Calculated properties

compound	system	theory	remark	log10 θ_mol,eq (fractional, non-reactive) at 250 °C
amorphous SiO2 with 4.1 OH per nm²	ethanethiol adsorbed, 1.45 nm² cell, gas at 10 Pa	transition-state theory on r2SCAN+rVV10	not checked against measurements; one patch of a glass that a learned potential made; the slab has a lower form	-5.0